V2ZrMoSi4 (Pmm2) by TPSS (remark: doubtful: it includes the strain energy of another functional's geometry) -> ΔEf -0.31 eV atom⁻¹
In3P2As (P3m1), +0.75% biaxial strain in the (0001) plane by PBEsol -> computed energy band gap 0.27 eV